Computed values

HSE predicts that B substituting for Se in free-standing monolayer 2H-WSe2 (remark: not checked against measurements) has a formation energy when neutral (from α-B and solid Se) of 3.54 eV. LAK on r²SCAN geometries gives a Ga atom (bonded to 4 O; 3.31 Å from the defect) at an O vacancy (charge +2; the missing O was bonded to 1 In, 1 Ga and 1 Zn; nearest metals Zn at 2.0 Å, In at 2.3 Å, Ga at 2.9 Å, Zn at 3.2 Å and Ga at 3.3 Å) in low-density a-InGaZnO4 (ρ = 4.75 g/cm³) (remark: such values missed their lab check; a learned potential made the glass) a ⁷¹Ga quadrupole coupling constant (C_Q) of -24.7 MHz. optB88-vdW//rev-vdW-DF2 gives the surface reaction cyclo[CCCHCHCH]* → CHCHCCCH* over the Co/Si-terminated (100) plane of CoSi (remark: the same calculation in rev-vdW-DF2 missed its lab check; the saddle has no imaginary mode on a rigid slab) a forward barrier Ea,fwd, referenced to the adsorbed reactant of 1.31 eV. ωB97X-D3(BJ) gives the gas-phase abstraction pathway from WCl6 + SiH3 to WCl5 + SiH3Cl a reaction entropy change ΔS at 298 K and a pressure of 1 bar of 25.0 J/(mol K) and a zero-point energy correction to the reaction enthalpy of 9.2 kJ/mol. transition-state theory on optB88-vdW//r²SCAN+rVV10 gives the reaction Mo(CO)6 → MoC6O6* (in which its C bonds to the surface's O) on hydroxylated m-ZrO2(-111) with 4.5 × 10¹⁴ bridging OH/cm² (10 Pa gas pressure, 1.33 nm² cell) (remark: r2SCAN+rVV10 missed its lab check on sticking probabilities; the product can fall back, so it assumes a further step that takes 1 s; with estimated vibrations) a common logarithm of the net per-site reaction rate in s⁻¹ at 150 °C, competition from other reactions ignored of -8.6, a common logarithm of the net per-site reaction rate in s⁻¹ at 250 °C, competition from other reactions ignored of -9.5, a common logarithm of the net per-site reaction rate in s⁻¹ at 350 °C, competition from other reactions ignored of -10.2 and a common logarithm of the net per-site reaction rate in s⁻¹ at 450 °C, competition from other reactions ignored of -10.6. PBE0-D3(BJ)//ωB97X-D3(BJ) gives the reactant complex of the gas-phase reaction Hf(CH3O)3Cp + Si(NH2)4 → Hf(CH3O)2(NH2)Cp + Si(NH2)3(OCH3) (singlet; second reactant: a molecular model of an amino group; surface modeled: silicon nitride) (remark: not checked against measurements) a relative enthalpy ΔH at 298 K (isolated reactants taken as zero) of -47.1 kJ/mol. transition-state theory on ωB97M-V//PBE0-D3(BJ) gives the gas-phase reaction SiMe(NMe2)3 + NH3 → Si(NH2)(NMe2)3 + CH4 (remark: not checked against measurements; the barrier from the reactants' complex may be much higher) a lg(k′/s⁻¹) at 200 °C and 100 Pa coreactant partial pressure, pseudo-first-order of -23.6, a lg(k′/s⁻¹) at 300 °C and 100 Pa coreactant partial pressure, pseudo-first-order of -19.1 and a lg(k′/s⁻¹) at 400 °C and 100 Pa coreactant partial pressure, pseudo-first-order of -15.9. rev-vdW-DF2 gives surface decomposition of SiClI* to SiCl* + I* on the Si termination of TaSi2(10-12) a length of the breaking Si-I bond in the transition state of 2.97 Å, an imaginary frequency of the transition state (magnitude, rigid slab) of 76 cm⁻¹, a net QTAIM charge on the adsorbate in the transition state of -0.41 e and a ΔZPE‡ (forward) of -0.01 eV. ωB97M-V/SMD//B3LYP-D4 gives the process H2O2 + SnH3(GeH3) → H2O + SnH3(OGeH3) in the aqueous phase (1 molar in pure water, molecules treated as undissociated, explicit solvent omitted) (remark: checked against only a few measurements) a Gibbs free energy change for the reaction at 25 °C of -330.3 kJ/mol and an electronic reaction energy of -342.3 kJ/mol. GGA-PBEsol predicts that C located at the Σ5 (001) twist grain boundary of bcc Mo (A = 0.99 nm² per solute) (remark: only its sign in r2SCAN was checked against measurements) has a Rice-Wang strengthening energy per solute atom (positive = strengthening, negative = embrittling), solute left at its as-cleaved site of 0.09 eV. HSE06-D3(BJ)//r²SCAN+rVV10 predicts that the reaction In (adatom) + Ga (top layer) → In (top layer) + Ga (adatom) (incorporation of an adatom) on clean GaN (11-20) (1.14 nm² slab cell) (remark: not checked against measurements; includes a rearrangement of the surface) has an incorporation energy ΔE (exothermic negative) of 1.12 eV. r²SCAN+rVV10 predicts that an O atom (in CO; bonded to C) of reacted Co(CO)3(NO) (split into C2CoNO3 (on Rh) and CO (on Rh)) on clean (111) surface of rhodium (1.01 nm⁻² coverage) (remark: other products may be lower) has a r(O-C) of 1.18 Å and a height along the surface normal, measured from the adsorbate-free slab's topmost heavy atom of 2.6 Å. r²SCAN gives an In atom (neighbours O at 2.08, 2.10, 2.14, 2.18 and 2.41 Å; nearest metal Zn at 3.23 Å; 2.12 Å from the defect) at an O vacancy (charge +2; the missing O was bonded to 1 In, 1 Ga and 1 Zn; nearest metals Ga at 1.9 Å, In at 2.1 Å, Zn at 2.3 Å, Zn at 3.2 Å and Zn at 3.3 Å) in non-crystalline In–Ga–Zn oxide with [In]:[Ga]:[Zn] = 1:1:4 (remark: such values missed their lab check, which had only other elements; a learned potential made the glass; includes a lasting rearrangement of the glass) a ¹¹⁵In NMR quadrupolar coupling parameter C_Q of -187 MHz and an asymmetry parameter η of the electric field gradient tensor of 0.65. HISS gives Al on In's site with added H near the interface of amorphous Al2O3 on bixbyite In2O3(001) (6.6 Å into the bixbyite In2O3 from interface 1) (remark: one site in one model; not checked against measurements) a ΔE_rxn of passivation at EF = (Ec + Ev)/2 of bixbyite In2O3 (reference: H2 molecules, negative = exothermic) of -1.86 eV. HSE gives the H-Sn pair (H_i–Sn_Si) in Si (total spin moment of 1 μB in the 0 charge state and 0 μB in the -1 charge state) (remark: one charge is never the lowest (negative U); such energies were too low in their lab check) a vertical emission energy for recombination of a conduction band electron with the defect in charge state 0 of 0.44 eV, a vertical photoionisation energy for electron release from charge state -1 of 0.66 eV, a vertical emission energy for radiative hole capture at charge state -1 of 0.48 eV and a vertical excitation energy from the VBM to the defect level, initial charge state 0 of 0.70 eV. rev-vdW-DF2 on r²SCAN+rVV10 geometries predicts that one Ni atom on free-standing pristine monolayer WSe2 in the 1H phase, under 4% biaxial tension (remark: not checked against measurements) has a ΔE‡ for passage through the sheet, relative to the landing site of 0.89 eV. r²SCAN+SOC predicts that Zr5Al4 in P63/mcm (relaxed using the r2SCAN functional) has a ballistic-limit conductance per cross-sectional area, current crossing the (0001) plane of 0.493 ×10¹⁵ S/m², a ballistic-limit conductance per cross-sectional area, current crossing the (10-10) plane of 0.276 ×10¹⁵ S/m², a ballistic-limit conductance per cross-sectional area, current crossing the (11-20) plane of 0.274 ×10¹⁵ S/m² and a ballistic-limit conductance per cross-sectional area, current crossing the (10-11) plane of 0.455 ×10¹⁵ S/m². r²SCAN+rVV10 gives the reaction SiH4(g) + Cl* → H* + SiH3Cl(g) (exchange with a surface group; the two bonds swap partners) at a surface Ge atom next to Ge on Cl-covered Si(001)-2×1 (2.36 nm² cell) (remark: not checked against measurements; other bonds change too) a reaction energy from separated reactants to separated products of -0.26 eV and an E(adsorbed products) − E(separated reactants), before desorption of -0.15 eV. r²SCAN+rVV10 gives tetragonal P42/nmc Hf0.5Zr0.5O2 with Ge substituting 6.25% of the cations (epitaxially strained to the (111) plane of the polar phase at -3% biaxial strain, in its own lowest-energy orientation, single Hf15Zr15Ge2O64 SQS) (remark: this method missed its lab check; the tetragonal cell is distorted, and is tetragonal only on average) an energy relative to the antipolar Pbca film of -33.5 meV per formula unit. r²SCAN predicts that an In atom (neighbours O at 2.09, 2.09, 2.14, 2.25 and 2.41 Å; nearest metal Ga at 3.13 Å; 4.89 Å from the defect) at an O vacancy (charge +1; the missing O was bonded to 3 Ga; nearest metals Ga at 1.8 Å, Ga at 2.0 Å, Ga at 2.2 Å, Zn at 2.9 Å and Ga at 2.9 Å) in non-crystalline In–Ga–Zn oxide with [In]:[Ga]:[Zn] = 1:4:1 (remark: a learned potential made the glass; it may ionize in a larger cell; this form is never the stable one in HSE06) has a spin-up minus spin-down s-electron count in the atomic PAW sphere of 0.003 electrons, a p-projected spin density integrated over the atomic PAW sphere of 0.000 electrons and a l = 2 spin population in the atom's PAW augmentation sphere of 0.000 electrons. scalar-relativistic LDA predicts that a single gas-phase pair of neutral He and Cd atoms (vs. Ecm, classical scattering on the repulsive part of V(r), lowest state found) (remark: not checked against measurements) has a transport cross section at 100 eV of 1.66 Å², a transport cross section at 300 eV of 0.828 Å², a transport cross section at 1000 eV of 0.346 Å² and a transport cross section at 3000 eV of 0.127 Å². B2GP-PLYP-D3(BJ)//ωB97X-D3(BJ) gives gaseous TiClI (name: chloroiodotitanium) (remark: not checked against measurements) an adiabatic IP of 7.91 eV. r²SCAN gives the Σ79 (10 7 3)[-111] symmetric tilt grain boundary in fcc Cu a nearest-neighbour Cu–Cu spacing (minimum) of 2.25 Å. B3LYP-D4/C-PCM predicts that the first transition state in the aqueous cleavage of the Si-N bond of SiF3-NHSiH3 (a cluster model of silicon nitride) by water (helped by F⁻) (3 further explicit waters, etchant at 1 mol/L, associative path; at this point: Si-F forms) has a silicon–nitrogen separation along the bond to the leaving group of 1.662 Å, a magnitude of the imaginary frequency ν‡ of 34 cm⁻¹, an incipient Si–F bond length of 3.002 Å and a bond angle between the attacking and departing groups of 65 °. r²SCAN-D4//ωB97X-D3(BJ) gives the reaction HCHO(g) → HCO(g) + H(g) (remark: not checked against measurements) a bond dissociation energy (BDE) at 0 K of 3.56 eV. r²SCAN on HSE06 geometries gives a divacancy (V2) (V_C–V_C) in diamond (C) (charge 0, spin 1, about C2 symmetry, nucleus: C with 3 C at 1.50 to 1.51 Å, 2.64 Å from the atom with the most spin, mean of 2 alike) (remark: the ground state is unsure; may be spin-contaminated) a spin density integrated over the atom's Voronoi cell of -0.307 electrons. ωB97M-V without VV10//ωB97X-D3(BJ) gives gaseous GaCl2I (name: dichloroiodogallium) a permanent dipole moment (PDM) of 1.01 D. ωB97M-V//ωB97X-D3(BJ) gives the gas-phase dissociative ionization e⁻ + HfCp2(OMe)2 → HfCp(OMe)2 + Cp⁺ + 2 e⁻ (remark: not checked against measurements) a reaction threshold energy from thermochemistry at 0 K of 12.05 eV. LAK on r²SCAN geometries predicts that an H atom (neighbours Zn at 1.64 Å (which has 3 O), In at 1.84 Å (5 O); nearest O at 2.56 and 2.62 Å; H at 2.17 Å) at an O vacancy holding two H (charge 0; as two H on metals; the missing O was bonded to 2 In and 2 Zn; nearest metals Zn at 1.9 Å, Zn at 2.3 Å, In at 2.4 Å, In at 2.6 Å and Zn at 2.7 Å) in amorphous In-Zn oxide (In:Zn = 1:3) (remark: such values missed their lab check, which had only other elements; a learned potential made the glass; includes a lasting rearrangement of the glass) has a ²H quadrupole coupling constant C_Q of 0.078 MHz and an asymmetry parameter η of the electric field gradient tensor of 0.23. RPBE on rescaled r²SCAN geometries predicts that a free-standing 1.85 nm thick (0001) film of WC in P-6m2 (13 atomic layers, both faces W-terminated, 300 K, current along [11-20]) (remark: not checked against measurements) has a ballistic Landauer conductance per unit width at μ − EF = -0.2 eV of 9.98 G₀/nm, a ballistic Landauer conductance per unit width at μ − EF = -0.1 eV of 9.11 G₀/nm, a ballistic Landauer conductance per unit width at μ − EF = +0.1 eV of 7.45 G₀/nm and a ballistic Landauer conductance per unit width at μ − EF = +0.2 eV of 6.82 G₀/nm. binary-encounter-Bethe (BEB) theory on Hartree-Fock orbitals with an ωB97M-V threshold gives gaseous WHF3 (name: trifluorohydridotungsten) (remark: not checked against measurements; Hartree-Fock's electronic state may differ from DFT's) a Maxwellian-averaged ionization rate coefficient at an electron temperature of 2 eV of 1.5e-16 m³/s, a Maxwellian-averaged ionization rate coefficient at an electron temperature of 3 eV of 1.1e-15 m³/s, a Maxwellian-averaged ionization rate coefficient at an electron temperature of 5 eV of 6.9e-15 m³/s and a Maxwellian-averaged ionization rate coefficient at an electron temperature of 10 eV of 4e-14 m³/s. r²SCAN predicts that a substitutional Nb impurity in Al (remark: the same calculation in PBEsol missed its lab check) has an isotropic elastic dipole (positive for lattice expansion) of 1.3 eV.